Simulation summary

| Crystal | Functional | Result |
|---|---|---|
| MoNCl3* on the Mo/N-terminated β-Mo2N(001) surface | rev-vdW-DF2 | shortest bond from adsorbate Mo to surface Mo 2.76 Å; shortest Cl–Mo bond length between adsorbate and surface 2.46 Å; shortest N–Mo bond length between adsorbate and surface 2.02 Å; longest Mo-Cl bond length in the adsorbate 2.63 Å; Mo-N bond length of the adsorbed species 1.75 Å |
| MoOBr2/Mo(111) adsorption system | rev-vdW-DF2 | shortest bond from adsorbate Mo to surface Mo 2.57 Å; shortest Br–Mo bond length between adsorbate and surface 2.54 Å; shortest O–Mo bond length between adsorbate and surface 2.03 Å; longest Mo-Br bond length in the adsorbate 2.73 Å; Mo-O bond length of the adsorbed species 1.99 Å |